Calculations on Mn_B in cubic boron nitride (spin state with total moment 2 μB for defect charge +2 and 1 μB for defect charge +1) with HISS (remark: this method missed its lab check) yield a (+1/+2) thermodynamic transition level above the valence band edge of 0.40 eV and a (+1/+2) thermodynamic transition level below the conduction band edge of 6.25 eV.

With HSE06, we obtain for Rh_Ge in tetragonal germanium dioxide (remark: less sure for a partly filled d or f shell; the host's gap may be too narrow) a (0/+1) thermodynamic transition level above the valence band edge of 0.67 eV, a donor ionization energy (0/+1) of 3.10 eV, an acceptor ionization energy (−1/0) of 1.92 eV and a (−1/0) thermodynamic transition level below the conduction band edge of 1.85 eV.

With r²SCAN, we obtain for As_N-Ga_i in wurtzite gallium nitride (ground-state structure at each charge state q) (remark: not checked against measurements) a (+1/+3) thermodynamic transition level above the valence band edge of 1.42 eV, a pressure dependence of the (+3/+1) level above EV, d(ET − EV)/dP of 18 meV/GPa and a linear pressure coefficient of E_CBM − ε(+3/+1) of 18 meV/GPa.

Calculations on Hf_Al-H_i in α-alumina (spin state with total moment 1 μB for defect charge +1 and 0 μB for defect charge 0) with DD-r²SCAN (remark: one charge is never the lowest (negative U)) yield a (0/+1) thermodynamic transition level above the valence band edge of 4.22 eV and a donor ionization energy (0/+1) of 5.93 eV.

Calculations on Mn_i in HZO in No. 65 with HSE06 (remark: a lower state may be missing; less sure for a partly filled d or f shell; the host's gap may be too narrow; this method missed its lab check) yield a (0/+1) thermodynamic transition level above the valence band edge of 4.99 eV and a donor ionization energy (0/+1) of 0.37 eV.

With HSEsol, we obtain for Be_Ga-Li_i in β-gallium oxide (ground-state structure at each charge state q) (remark: not checked against measurements) a (0/+1) thermodynamic transition level above the valence band edge of 0.45 eV, a pressure dependence of the (+1/0) level above EV, d(ET − EV)/dP of -4 meV/GPa and a linear pressure coefficient of E_CBM − ε(+1/0) of 49 meV/GPa.

Calculations on Cl_As in luzonite Ga3AlAs4 in No. 215 (chemically ordered alloy) with DD-RSH-CAM yield a (0/+2) thermodynamic transition level above the valence band edge of 1.17 eV and a (0/+2) thermodynamic transition level below the conduction band edge of 0.73 eV.

Calculations on CH3 substituting for Te in freestanding monolayer 2H-MoTe2 with r²SCAN+rVV10 (remark: the same atoms are lower as another defect; such values missed their lab check) yield a (0/+1) thermodynamic transition level above the valence band edge of 0.55 eV, a donor ionization energy (0/+1) of 0.62 eV, a (+1/0) transition level referenced to vacuum of -4.52 eV, an acceptor ionization energy (−1/0) of 1.13 eV, a (−1/0) thermodynamic transition level below the conduction band edge of 0.04 eV and a (0/-1) transition level referenced to vacuum of -3.94 eV.

Calculations on As_Zn in wurtzite zinc oxide (spin state with total moment 0 μB for defect charge +3 and 1 μB for defect charge +2) with r²SCAN (remark: one charge is never the lowest (negative U); this method missed its lab check) yield a (+2/+3) thermodynamic transition level above the valence band edge of 1.04 eV and a (+2/+3) thermodynamic transition level below the conduction band edge of 0.22 eV.

With r²SCAN+rVV10 with HSE06 band edges + a hydrogenic model with r²SCAN's band mass, we obtain for Br_Te in α-bismuth telluride (3a site, CN = 6 (Bi), d_avg = 3.27 Å) (remark: spin-orbit coupling matters here, and is left out; this method missed its lab check) a (0/+1) thermodynamic transition level above the valence band edge of 0.84 eV and a donor ionization energy (0/+1) of 0.00 eV.

Calculations on one additional La atom in an amorphous SiOₓ network with x = 1.75 (lowest-energy site per supercell, averaged over supercells) with PBEsol on r²SCAN geometries (remark: not checked against measurements; the glass is a bond-switching model) yield a (+1/+3) thermodynamic transition level above the valence band edge of 0.78 eV and a (0/+1) thermodynamic transition level above the valence band edge of 3.38 eV.

Calculations on Ti_Si-H_i in beta-silicon nitride (ground-state structure at each charge state q) with HSE06 (remark: not checked against measurements) yield an acceptor ionization energy (−1/0) of 2.99 eV, a pressure dependence of the (0/-1) level above EV, d(ET − EV)/dP of -5 meV/GPa and a linear pressure coefficient of E_CBM − ε(0/-1) of 19 meV/GPa.